When monoclinic Fe16IrAu (C2/m) is calculated with DFT-PBEsol, the average distance from Ir to its 14 nearest neighbors is 2.675 Å and the average distance from Au to its 14 nearest neighbors is 2.690 Å.